Calculated properties

At the LDA (VWN) level, Rh<sub>2</sub>Ni<sub>3</sub> in R-3m, no. 166 shows a net magnetization of 0.57 Bohr magnetons per atom.

At the HSEsol level, a 2D sheet of VTeI in P2<sub>1</sub>/m, no. 11 (2L) shows a net magnetization of 0.67 Bohr magnetons per atom.

At the r²SCAN level, a (110)-oriented slab of TiPt<sub>2</sub>Al (approx. thickness 8 Å, In instead of the outermost Al) shows a net magnetization of 0.18 Bohr magnetons per atom.

At the HSE level, the (100) surface of HfVO4 in C2/m (12.1 Å film) shows a net magnetization of 0.17 Bohr magnetons per atom.

According to r²SCAN, SrEuMg<sub>2</sub>Bi<sub>4</sub> in Cmcm, no. 63 has a net magnetization of 0.86 Bohr magnetons per atom.

At the HSE level, MoMn<sub>2</sub>B<sub>4</sub>(100) surface in Immm, no. 71 (7.5 Å thin film) shows a net magnetization of 0.79 Bohr magnetons per atom.

According to PBEsol+U, Ag2CrO2 in P-3m1 has a net magnetization of 0.55 Bohr magnetons per atom.

According to BEEF-vdW, V<sub>5</sub>Mn<sub>6</sub>Ge in Cmmm, no. 65 (remark: doubtful: the result may owe much to the strain of another method's geometry) has a net magnetization of 0.11 Bohr magnetons per atom.